{"formula": "K2NaAsO4", "sg": "No. 11", "xc": "HSE06", "calculated bandgap energy [eV]": 5.51}
{"formula": "PdSeS", "sg": "No. 19", "xc": "HSE06", "calculated bandgap energy [eV]": 0.81, "experimental value": "PdSeS (PdS2 type): band gap 0.65 eV"}
{"formula": "Tl2TbBiSe4", "sg": "No. 10", "xc": "HSE06", "remark": "4f levels left out", "calculated bandgap energy [eV]": 0.90}
{"formula": "Rb3GaCr2Cl9", "sg": "No. 164", "xc": "r2SCAN+U+rVV10", "calculated bandgap energy [eV]": 0.00}
{"formula": "MgGa2GeO6", "sg": "No. 15", "xc": "HSE06", "calculated bandgap energy [eV]": 4.08}
{"formula": "K2Nb3Cl9", "sg": "No. 12", "xc": "HSE06", "calculated bandgap energy [eV]": 1.53}
{"formula": "K3Fe2Br8", "sg": "No. 2", "xc": "r2SCAN+U+rVV10", "calculated bandgap energy [eV]": 0.00}
{"formula": "Y2CClF", "sg": "No. 156", "xc": "r2SCAN+rVV10", "calculated bandgap energy [eV]": 1.52}
{"formula": "MgIn2VO6", "sg": "No. 1", "xc": "r2SCAN+U", "calculated bandgap energy [eV]": 1.09}
{"formula": "Ba2ScNpO6", "sg": "No. 225", "xc": "HSE06", "calculated bandgap energy [eV]": 2.96}
{"formula": "caesium peroxide (Cs2O2)", "sg": "No. 71", "xc": "GW (G0W0@r2SCAN)", "calculated bandgap energy [eV]": 3.95}
{"formula": "Mg3Pd5", "sg": "No. 55", "xc": "r²SCAN", "calculated bandgap energy [eV]": 0.00}
{"formula": "Y4AgZn", "sg": "No. 123", "xc": "r²SCAN", "calculated bandgap energy [eV]": 0.00}
{"formula": "Li5Mn3(PO4)4", "sg": "Pm", "xc": "HSE06", "calculated bandgap energy [eV]": 0.00}
{"formula": "Li2AgF6", "sg": "No. 136", "xc": "HSE06", "calculated bandgap energy [eV]": 2.11}
{"formula": "HfZrSnC", "sg": "No. 187", "xc": "HSE06", "calculated bandgap energy [eV]": 0.00}
{"formula": "RbB3N2H12", "sg": "No. 14", "xc": "r²SCAN", "calculated bandgap energy [eV]": 6.62}
{"formula": "titanium(III) oxyfluoride (TiOF)", "sg": "No. 10", "xc": "HSE06", "calculated bandgap energy [eV]": 1.23}
{"formula": "silver lanthanum double molybdate (LaAgMo2O8)", "sg": "No. 164", "xc": "HSE06", "calculated bandgap energy [eV]": 4.75}
{"formula": "CoPd5Cu4", "sg": "No. 123", "xc": "r²SCAN", "calculated bandgap energy [eV]": 0.00}
{"formula": "ScMn2Ni9", "sg": "No. 123", "xc": "r²SCAN", "calculated bandgap energy [eV]": 0.00}
{"formula": "Cs2Ce2S5", "sg": "No. 64", "xc": "HSE06", "calculated bandgap energy [eV]": 1.46}
{"formula": "InCl2F", "sg": "No. 71", "xc": "HSE06", "calculated bandgap energy [eV]": 4.77}
{"formula": "NaTlZrBr6", "sg": "P-31c", "xc": "r2SCAN+rVV10", "calculated bandgap energy [eV]": 2.37}
{"formula": "Na3NpZr2S6", "sg": "No. 12", "xc": "HSE06", "calculated bandgap energy [eV]": 0.00}
{"formula": "Cs2KTlCl6", "sg": "No. 225", "xc": "HSE06", "calculated bandgap energy [eV]": 3.76}
{"formula": "BaSiTeO6", "sg": "P-31c", "xc": "HSE06", "calculated bandgap energy [eV]": 5.33}
{"formula": "Rb3Ag2ZnF9", "sg": "No. 164", "xc": "HSE06", "calculated bandgap energy [eV]": 0.37}
{"formula": "Rb2MgH2F2", "sg": "No. 139", "xc": "HSE06", "calculated bandgap energy [eV]": 4.56}
{"formula": "EuP5O14", "sg": "P21/c", "xc": "HSE06", "calculated bandgap energy [eV]": 3.44}
{"formula": "CaAu8In2", "sg": "No. 12", "xc": "HSE06", "calculated bandgap energy [eV]": 0.00}
{"formula": "LaPuN3", "sg": "P-1", "xc": "HSE06", "calculated bandgap energy [eV]": 1.55}